DFT results

crystal  space group  method  result  experiment
monoclinic Li3AgAu2Te3 (lithium silver gold telluride)  #12  DFT (r2SCAN)  calculated density 6.42 g/cm^3; energy relative to competing phases 85 meV/atom; cohesive energy 2.92 eV atom⁻¹  -
AgPdAuSiSe4  Iba2  rev-vdW-DF2  calculated density 6.54 g/cm^3; energy relative to competing phases 31 meV/atom  -
orthorhombic FeBeB (iron beryllium boride)  #63  DFT (r2SCAN)  calculated density 5.23 g/cm^3; energy relative to competing phases 46 meV/atom; density of states at the Fermi energy 0.26 per eV per atom  -
monoclinic CuAsP  #14  DFT (PBEsol)  calculated density 5.38 g/cm^3; energy relative to competing phases 50 meV/atom  -
monoclinic CdAl3SiN5  #4  r2SCAN+rVV10  calculated density 4.42 g/cm^3; energy relative to competing phases 39 meV/atom; cohesive energy 5.42 eV atom⁻¹  -
monoclinic Na3CaFe2(PO4)3  #12  r2SCAN+U  calculated density 3.46 g/cm^3; energy relative to competing phases 20 meV/atom  -
tetragonal Mg2CdZnSe4 (magnesium cadmium zinc selenide)  #121  r2SCAN+rVV10  calculated density 4.39 g/cm^3; energy relative to competing phases 20 meV/atom; cohesive energy 3.29 eV atom⁻¹  -
monoclinic Ta6Nb2O13F11  #12  DFT (PBEsol)  calculated density 5.69 g/cm^3; energy relative to competing phases 20 meV/atom; density of states at the Fermi energy 0.27 per eV per atom  -
ZrSnO4  Pca21  DFT (r2SCAN)  calculated density 6.22 g/cm^3; energy relative to competing phases 33 meV/atom; cohesive energy 6.16 eV atom⁻¹  -
tetragonal Mn-Co-Al compound Mn2CoAl3  #123  DFT (r2SCAN)  calculated density 5.32 g/cm^3; energy relative to competing phases 14 meV/atom; cohesive energy 4.04 eV atom⁻¹; density of states at the Fermi energy 0.36 per eV per atom  -
cubic spinel Zn2GeO4  -  DFT (r2SCAN)  calculated density 6.15 g/cm^3; energy relative to competing phases 44 meV/atom; cohesive energy 4.31 eV atom⁻¹  Zn2GeO4 (R-3): density 4.823 g/cm³
CaYSi4  P6/mmm  DFT (PBEsol)  calculated density 3.50 g/cm^3; energy relative to competing phases 69 meV/atom; density of states at the Fermi energy 0.46 per eV per atom  -
triclinic MnGa3O6 (manganese gallium oxide)  #1  r2SCAN+U  calculated density 6.08 g/cm^3; energy relative to competing phases 42 meV/atom  -
rhombohedral CuRu3O12 (copper ruthenium oxide)  #161  r2SCAN+U  calculated density 3.12 g/cm^3; energy relative to competing phases 63 meV/atom  -
monoclinic RuAsSe  #4  r2SCAN+rVV10  calculated density 8.04 g/cm^3; energy relative to competing phases 31 meV/atom; cohesive energy 4.68 eV atom⁻¹  RuAsSe (arsenopyrite type, P21/c): density 8.11 g/cm³ (298 K, X-ray density)
monoclinic Sn2BNSe2  #4  r2SCAN+rVV10  calculated density 5.04 g/cm^3; energy relative to competing phases 39 meV/atom; cohesive energy 4.66 eV atom⁻¹  -
TiSn2O4  P42/mbc  DFT (r2SCAN)  calculated density 5.37 g/cm^3; energy relative to competing phases 18 meV/atom; cohesive energy 5.40 eV atom⁻¹  -
cubic Hf-Nb compound HfNb3  #225  DFT (r2SCAN)  calculated density 10.05 g/cm^3; energy relative to competing phases 81 meV/atom; cohesive energy 6.33 eV atom⁻¹; density of states at the Fermi energy 1.72 per eV per atom  -
orthorhombic Hg  #71  DFT (r2SCAN)  calculated density 12.68 g/cm^3; cohesive energy 0.47 eV atom⁻¹; density of states at the Fermi energy 0.265 per eV per atom  Hg (solid, R-3m): density 14.2 g/cm³ (solid, below melting point), cohesive energy 0.694 eV per atom (sublimation energy)
hexagonal AlSb (aluminum antimonide)  #186  DFT (r2SCAN)  calculated density 4.19 g/cm^3; energy relative to competing phases -267 meV/atom; cohesive energy 3.34 eV atom⁻¹  AlSb (ZnS type, F-43m): cohesive energy 160 kcal/mol (atomization enthalpy at 298 K, thermochemical cycle); AlSb (cubic, F-43m): density 4.26 g/cm³ (298 K)
RhGa8  I4/mcm  DFT (r2SCAN)  calculated density 7.12 g/cm^3; energy relative to competing phases 48 meV/atom; cohesive energy 3.29 eV atom⁻¹; density of states at the Fermi energy 0.30 per eV per atom  -
orthorhombic Li2CdBr4 (lithium cadmium bromide)  #65  r2SCAN+rVV10  calculated density 4.41 g/cm^3; energy relative to competing phases 6 meV/atom; cohesive energy 2.94 eV atom⁻¹  -
LuNiO3  Pnma  DFT (r2SCAN)  calculated density 9.18 g/cm^3; energy relative to competing phases -23 meV/atom; cohesive energy 6.00 eV atom⁻¹; density of states at the Fermi energy 0.13 per eV per atom  -
monoclinic Mg4Sn3GeN8  #6  r2SCAN+rVV10  calculated density 5.01 g/cm^3; energy relative to competing phases 20 meV/atom; cohesive energy 4.35 eV atom⁻¹  -
InGaS2  R3m  DFT (r2SCAN)  calculated density 4.14 g/cm^3; energy relative to competing phases 38 meV/atom; cohesive energy 3.49 eV atom⁻¹  -
tetragonal Na-Ag-Au compound Na4AgAu  #124  DFT (r2SCAN)  calculated density 4.28 g/cm^3; energy relative to competing phases 12 meV/atom; cohesive energy 1.91 eV atom⁻¹; density of states at the Fermi energy 0.33 per eV per atom  -
Zn5In18AlO5N19  Pm  r2SCAN+rVV10  calculated density 6.63 g/cm^3; energy relative to competing phases 40 meV/atom; cohesive energy 3.94 eV atom⁻¹  -
cubic Hf-Fe-Co compound Hf2FeCo  #225  DFT (r2SCAN)  calculated density 12.49 g/cm^3; energy relative to competing phases 24 meV/atom; cohesive energy 5.81 eV atom⁻¹; density of states at the Fermi energy 0.43 per eV per atom  -
trigonal GaAlP2 (gallium aluminum phosphide)  #156  DFT (r2SCAN)  calculated density 3.22 g/cm^3; energy relative to competing phases 11 meV/atom; cohesive energy 3.93 eV atom⁻¹  -
cubic La-Mg-Ru compound La4MgRu  #216  DFT (r2SCAN)  calculated density 6.16 g/cm^3; energy relative to competing phases -6 meV/atom; cohesive energy 4.19 eV atom⁻¹; density of states at the Fermi energy 0.93 per eV per atom  -
trigonal Po2Te  #164  DFT (r2SCAN)  calculated density 8.48 g/cm^3; energy relative to competing phases 30 meV/atom; cohesive energy 2.19 eV atom⁻¹; density of states at the Fermi energy 0.43 per eV per atom  -
monoclinic Sr2ScSbO6  -  DFT (r2SCAN)  calculated density 5.58 g/cm^3; energy relative to competing phases -94 meV/atom; cohesive energy 5.69 eV atom⁻¹  Sr2ScSbO6 (tetragonal): density 5.49 g/cm³